Computed values

α-cristobalite SiO2(101) with 4.9 single silanols per nm², band of the umbrella of CH3 bonded to N (mixed with the antisymmetric deformation of CH3 bonded to N; 6 modes per cell) at the reacting site after the step B-O-H* + Hf(NMe2)4 → B-O-Hf(NMe2)3* + HNMe2 (earlier: BCl3 binds at O-H and loses Cl as HCl, then H2O replaces the grafted group's Cl with OH, releasing HCl (twice)), 1.6 nm² cell by r2SCAN+rVV10 (remark: not checked against measurements; the product may have lower forms) → surface-normal component of the infrared intensity per cell 5.1 km/mol
ruthenium(0001) carrying a quarter monolayer of oxygen in hcp hollows, (2×2), band of the Hf-N stretch of N bonded to two C and Hf (mixed with the torsion of CH3 bonded to N; the lower in wavenumber of 2 such; one mode per cell) at the reacting site after the step Hf(NMe2)4 → Hf(NMe2)3* + NMe2*, 1.0 nm² surface cell by PBEsol (remark: not checked against measurements; the product may have lower forms) → surface-normal component of the infrared intensity per cell 0.1 km/mol
β-Si3N4(0001) covered with NH2 (6.0 nm⁻²) and NH (6.0 nm⁻²), band of the Si-Cl stretch of Cl bonded to Si (one mode per cell) at the reacting site after the step N-H* + SiMe3Cl → N-SiMe2Cl* + CH4, 1.5 nm² surface cell by rev-vdW-DF2 (remark: not checked against measurements; the product may have lower forms; less sure, as it couples to atoms that were held) → surface-normal component of the infrared intensity per cell 1.9 km/mol
clean W(110), band of the W-C stretch of CH bonded to two C and W (mixed with the skeletal bend at CH bonded to two C and W; skeletal bend at C bonded to two C, N and two W; the higher in wavenumber of 2 such; one mode per cell) at the reacting site after the step aniline → NHPh* + H* (aniline dissociates at a bond to H), 1.1 nm² surface cell by rev-vdW-DF2 (remark: not checked against measurements; the product may have lower forms) → surface-normal component of the infrared intensity per cell 0.0 km/mol